MS-PBEl predicts that rhombohedral V3Mn4Ge [R-3m] (remark: doubtful: it includes the strain energy of another functional's geometry) has a formation energy of -0.30 eV/atom.
PET-MAD-S 1.6 (machine-learned potential) predicts that Pb2H6Zn [P21/c] (remark: doubtful: it includes the strain energy of another functional's geometry) has a formation energy of 0.35 eV/atom.
SevenNet-0 (machine-learned potential) predicts that hexagonal Ti2Sn [P6_3/mmc] has a formation energy of -0.39 eV/atom.
rev-vdW-DF2 gives orthorhombic AgAu2Sn [Cmc2_1] (remark: doubtful: it includes the strain energy of another functional's geometry) a formation energy of -0.03 eV/atom.
DFT (PBEsol) gives monoclinic ordered GaSe0.5S0.5 [P2/m] a formation energy of -0.53 eV/atom.
OFR2 gives ReWTe4 [P-3m1] (remark: doubtful: it includes the strain energy of another functional's geometry) a formation energy of 0.03 eV/atom.
BEEF-vdW predicts that tetragonal MnFe [P4/nmm] has a formation energy of 0.08 eV/atom.
DFT-LDA gives tetragonal TaRu5Al4 [P4/mmm] (remark: doubtful: it includes the strain energy of another functional's geometry) a formation energy of -0.63 eV/atom.
r2SCAN-L gives monoclinic ZnNbVO6 [Cm] a formation energy of -2.41 eV/atom.
BEEF-vdW predicts that Y4InGaN2 [P-6m2] has a formation energy of -1.04 eV/atom.
revTPSS predicts that Ni5Cu4In2Sb [P3m1] (remark: doubtful: it includes the strain energy of another functional's geometry) has a formation energy of 0.01 eV/atom.
SevenNet-0 (machine-learned potential) predicts that tetragonal La2MnFe3As4 [P-4m2] (remark: not the ground state) has a formation energy of -0.63 eV/atom.